Simulation summary

ZnPbTe2 (#160), -2% biaxial strain in the (0001) plane / r2SCAN+D3(BJ) / electron effective mass: 0.34 m_0
PdNi11V2Ca2 (#139) / r2SCAN meta-GGA / V/N: 12.6 Å3/atom
SnPdNi2 (#40), at 4 GPa / DFT (PBEsol) / V/N: 13.4 Å3/atom
GaGeP (#156) / r2SCAN meta-GGA (remark: doubtful) / electron effective mass: 0.17 m_0
ruthenium monophosphide (#62) / DFT (PBEsol) / R(589 nm): 44.61 % / real refractive index (589 nm): 3.828 / 589 nm extinction coefficient: 2.082 / real refractive index (193 nm): 2.438 / 193 nm extinction coefficient: 2.584
CdI2-type hafnium(IV) sulfide / GW (G0W0 from HSE06) / calculated E_g (direct): 3.190 eV
CoSr2Ge (#160) / PBEsol+DMFT / largest local d moment surviving at long times in the paramagnet: 0.317 μ_B / highest instantaneous on-site magnetic moment of the d electrons: 1.413 μ_B / QP mass enhancement: 1.304
Cu12PtNi (#2) / N12 / DOS near E_F (about ±0.4 eV): 0.388 states/eV per atom
LaInSe2 (Pm) / PET-OMat-S (machine-learned potential) / V/N: 26.8 Å3/atom
Sc2AsTe (#166), +2% uniaxial strain along [11-20] / BEEF-vdW / DOS near E_F (about ±0.2 eV): 0.529 states/eV per atom / mean Fermi speed: 4.097 10⁵ m/s / total energy per atom referenced to zero strain: 2.850 meV/atom / σ (uniaxial, tension positive): 1.930 GPa
C3Br5AuClN (#11) / rVV10 (remark: doubtful: the cell's symmetry or starting geometry may have kept it from a lower structure) / electron effective mass: 1.14 m_0
ZrCoO3 (#148) / HSE06 hybrid DFT / largest single-site spin moment (m_max): 2.704 μ_B